Compound  Space group  System  Theory  Remark  Result
(10-10) Hf2ZrC3 surface  P-3m1  5.7 Å thick film  PET-OMat-S (machine-learned potential)  -  specific surface energy 3.5 J/m^2
AuCu3-type YIn3  Pm-3m  neutral In vacancy, 32-atom cell  DFT-PBEsol  -  average nearest-neighbor outward relaxation at the defect site -0.050 Å; maximum host-atom displacement Δr_max 0.096 Å
Al4Sb3P  P-43m  -  DFT-PBEsol  -  me* 0.20 m_e
RhCoPt2  C2/m  -  MACE-MPA-0 (machine-learned potential)  -  G_VRH 103.0 GPa; VRH Young's modulus 271.1 GPa; Poisson's ratio νH in the Hill approximation 0.317; longitudinal sound velocity vl (polycrystalline) 4.908 km s⁻¹; polycrystalline shear wave velocity 2.542 km s⁻¹; ΘD (elastic) 348.4 K
GaAlAs2  Cm  -  PBE0@PBE  -  calculated band gap 2.5 eV
(0 1 0) PtPdSi2 surface  Pmc21  12.2 Å thick film  DFT-PBE  -  specific surface energy 1.9 J/m^2
Al3InPAs3  Amm2  neutral As vacancy (next to 3 Al and 1 In), 32-atom cell, from the pure elements  DFT (LDA)  doubtful: it includes the strain energy of another functional's geometry  defect formation enthalpy ΔHf 3.6 eV
Co3NiAl4  Im-3m  -  PET-OMat-S (machine-learned potential)  -  V/N 12 Å^3/atom
MnFe2O4  I41/amd  Sn substituting for Fe, 1 in 8  DFT-PBE  -  highest spin magnetic moment among all atomic sites 3.925 Bohr magnetons
BaTaS3  P63/mmc  Nb_Ta center, with 16.7% niobium  DFT-PBE  doubtful  average DOS within approximately ±0.4 eV of the Fermi level 0.270 states/eV per atom
Ta2Co  I4/mcm  -  revPBE  -  average DOS within approximately ±0.2 eV of the Fermi level 0.881 states/eV per atom
(0 1 0) TiCoSi4 surface  Amm2  6.9 Å thick film  DFT (r2SCAN)  -  specific surface energy 1.3 J/m^2